Computed values

- ScDySb (space group P4/nmm): r²SCAN+rVV10 elastic constant C11 126 GPa, elastic constant C12 61.1 GPa, elastic constant C13 39.0 GPa, elastic constant C33 164 GPa, elastic constant C44 42.9 GPa, elastic constant C66 71.3 GPa
- Sn5PdCa3 (space group P-62m): r²SCAN G 16.6 GPa, Young's modulus 45.1 GPa, Poisson ratio (ν) 0.36, volumetric mass density 5.80 g/cm^3, bulk modulus of elasticity 52.9 GPa, elastic anisotropy (universal index) 3.3
- C8H20Cl2CoN4O4 (space group P-1): r²SCAN+rVV10 hole effective mass at 22° from the c axis 35 mₑ
- GaIn2Mg8 (space group C2/m): r²SCAN ε_2 at 0.5 eV excluding the intraband (Drude) term 128, ε_2 at 0.75 eV excluding the intraband (Drude) term 87, ε_2 at 1 eV excluding the intraband (Drude) term 65, ε_2 at 1.25 eV excluding the intraband (Drude) term 49, ε_2 at 1.5 eV excluding the intraband (Drude) term 35, ε_2 at 2 eV excluding the intraband (Drude) term 16
- Ni2Hf6N (space group C2/m): r²SCAN Hf–N nearest-neighbor distance 2.24 Å, Hf–Ni nearest-neighbor distance 2.57 Å
- AlGa2CuIr2Zr3 (space group Amm2): r²SCAN real part of the relative permittivity at 633 nm 0.41, imaginary permittivity ε″ at 633 nm 24
- Au3CuGe (space group P21/m): r²SCAN unscreened Drude plasma frequency ħω_p 5.74 eV, lowest bare plasma energy over all polarisations 4.22 eV, lowest bulk plasmon energy 12.70 eV, −ε_1/ε_2 at 633 nm 0.49, fraction of incident sunlight absorbed by an opaque specimen 31 %, visible light transmission (VLT) through a 10 nm film 20 %
- SnPdNb2 (space group Immm): r²SCAN Nb–Nb nearest-neighbor distance 2.79 Å, Pd–Sn nearest-neighbor distance 2.79 Å
- AuCu3Sr2Ge4 (space group P-4m2): r²SCAN (remark: metallic, and in good metals electrons carry most of the heat) B/G 2.23, speed of sound (longitudinal) 4.16 km/s, sound velocity v_T (shear mode) 2.20 km/s, Debye-averaged speed of sound 2.46 km/s, characteristic Debye temperature Θ 274 K, minimum lattice contribution to the thermal conductivity 0.67 W m-1 K-1
- Zn3AuCo2 (space group Cmmm): r²SCAN K_0 144 GPa
- BiPoCl (space group P3m1): r²SCAN+rVV10 shifted to the HSE06 gap calculated energy difference ΔE (absorption onset minus band gap) 0.32 eV, optical absorption edge at 10 μm⁻¹ (direct transitions only) 2.23 eV, linear absorption coefficient (direct transitions, 589 nm) 6.9 per μm, ideal solar cell efficiency η (thickness L = 0.5 μm, direct absorption) 25.9 %
- Sn4Cu9Sr (space group I4/mcm): r²SCAN strontium electric field gradient (V_zz) -1.35 ×10²¹ V/m², quadrupole asymmetry parameter for strontium 0.00, absolute value of the nuclear quadrupole coupling constant of strontium 9.98 MHz, highest Sr NQR frequency 1.66 MHz, tin electric field gradient (V_zz) 10.8 ×10²¹ V/m², quadrupole asymmetry parameter for tin 0.72
- Ti2Si (space group I4/mcm): r²SCAN (remark: metallic, and in good metals electrons carry most of the heat) κ_el at 300 K from the Wiedemann–Franz relation 28 W m-1 K-1, B/G 1.37, speed of sound (longitudinal) 8.14 km/s, sound velocity v_T (shear mode) 4.95 km/s, Debye-averaged speed of sound 5.47 km/s, characteristic Debye temperature Θ 654 K, minimum lattice contribution to the thermal conductivity 1.6 W m-1 K-1
- Fe6YGe6 (space group P6/mmm): r²SCAN d ln μ/d ln V of the magnetic moment μ 0.86, bulk modulus of elasticity 127 GPa
- Al2Pt2Ba (space group P21/c): r²SCAN calculated energy gap including spin-orbit interaction 0.00 eV
- potassium cyanate (KOCN) (space group R3m): r²SCAN atomic volume 19.8 Å^3/atom
- BiZnBaF (space group P4/nmm): r²SCAN+rVV10 CIELAB lightness L* 72, CIELAB red-green coordinate a* -6, b* value -5, C* 8
- PtV2Si2 (space group P4/mbm): r²SCAN avg. Bader vol. (V) 10.6 Å^3, avg. Bader vol. (Pt) 22.5 Å^3, avg. Bader vol. (Si) 13.4 Å^3
- YGeSb (space group Cmcm): r²SCAN Ge–Ge nearest-neighbor distance 2.59 Å, Sb–Sb nearest-neighbor distance 2.97 Å, Y–Ge nearest-neighbor distance 3.08 Å
- C9H10N2 (space group P21): r²SCAN+rVV10 shifted to the HSE06 gap long-wavelength limit of the optical refractive index n_∞ 1.74, high-frequency dielectric constant ε_∞ 3.02, refractive index at 589 nm 1.77, birefringence in the long-wavelength limit 0.127, birefringence value (Δn) at λ = 589 nm 0.142, Abbe number (ν_d) 31
- InZr7 (space group Fm-3m): r²SCAN wavelength of the dip in R(λ) 420 nm, R at the reflectance dip 49 %
- Ir3Y3Si2 (space group Pnma): r²SCAN avg. Bader vol. (Y) 15.0 Å^3, avg. Bader vol. (Ir) 27.4 Å^3, avg. Bader vol. (Si) 13.3 Å^3
- Zr2CrIn2S6 (space group C2/m): HSE06 calculated minimum direct energy gap 1.02 eV
- ordered V3Ge0.75Si0.25 (space group Pmmm): r²SCAN mean Bader effective charge Q_B of V 0.47 e, mean Bader effective charge Q_B of Ge -1.42 e, mean Bader effective charge Q_B of Si -1.45 e